First-principles data

| Compound | Symmetry | Case | Method | Remark | Result |
|---|---|---|---|---|---|
| hexagonal PbPdLa | P-6m2 | - | TPSS | doubtful | density of states within about 0.2 eV of the Fermi level 0.477 states/eV per atom; mean Fermi velocity 4.575 10⁵ m/s |
| hexagonal tantalum phosphide | P63/mmc | - | DFT-PBEsol | - | density of states within about 0.2 eV of the Fermi level 0.449 states/eV per atom; mean Fermi velocity 5.461 10⁵ m/s; shear modulus (Hill average) 36.47 GPa; Young's modulus (Hill average) 101.6 GPa; elastic constant C11 223.1 GPa; elastic constant C12 202.2 GPa |
| rhombohedral AlPt | R-3m | on the lattice of PtCu | DFT-PBEsol | - | density of states within about 0.2 eV of the Fermi level 0.356 states/eV per atom; mean Fermi velocity 7.484 10⁵ m/s; shear modulus (Hill average) 104.2 GPa; Young's modulus (Hill average) 279.2 GPa; elastic constant C11 513.6 GPa; elastic constant C12 253.3 GPa |
| tetragonal Al4NiLa2Ge2 | I4/mmm | - | vdW-DF-cx | - | density of states within about 0.2 eV of the Fermi level 0.512 states/eV per atom |
| tetragonal Pd2Ir | I4/mmm | on the lattice of CoPd2 | DFT-r2SCAN | - | density of states within about 0.2 eV of the Fermi level 1.508 states/eV per atom; mean Fermi velocity 3.698 10⁵ m/s; shear modulus (Hill average) 117.3 GPa; Young's modulus (Hill average) 314.5 GPa; elastic constant C11 490.1 GPa; elastic constant C12 226.1 GPa |
| orthorhombic TaScC2 | Pmmn | -3% uniaxial strain along [100] | DFT-r2SCAN | - | density of states within about 0.2 eV of the Fermi level 0.123 states/eV per atom; energy relative to the unstrained cell 15.95 meV/atom; uniaxial stress, positive in tension -14.51 GPa |
| monoclinic Nb2Se3 | P21/m | +2.4% biaxial strain in the (100) plane | DFT-HSE06 | - | density of states within about 0.2 eV of the Fermi level 0.326 states/eV per atom; energy relative to the unstrained cell 12.38 meV/atom; mean in-plane stress, positive in tension 3.743 GPa |
| hexagonal mercurous fluoride | P63mc | - | r²SCAN+D3(BJ) | - | density of states within about 0.2 eV of the Fermi level 0.265 states/eV per atom; mean Fermi velocity 7.232 10⁵ m/s; energy relative to the I4/mmm structure 350.0 meV/atom |
| orthorhombic Al4NiPt2Co | Cmmm | - | DFT-r2SCAN | - | density of states within about 0.2 eV of the Fermi level 0.430 states/eV per atom |
| orthorhombic Ta3B4 | Immm | +1.5% uniaxial strain along [001], other dimensions held | DFT-r2SCAN | - | density of states within about 0.2 eV of the Fermi level 0.252 states/eV per atom; energy relative to the unstrained cell 4.117 meV/atom; uniaxial stress, positive in tension 8.422 GPa |
| monoclinic Ni3Pd2Fe2 | C2/m | - | DFT (LDA) | - | density of states within about 0.2 eV of the Fermi level 1.014 states/eV per atom; spin polarisation near the Fermi level -65.00 %; largest spin moment on one atom 2.722 μB |
| tetragonal SnAg2BaSi | I4mm | - | DFT-PBEsol | - | density of states within about 0.2 eV of the Fermi level 0.368 states/eV per atom |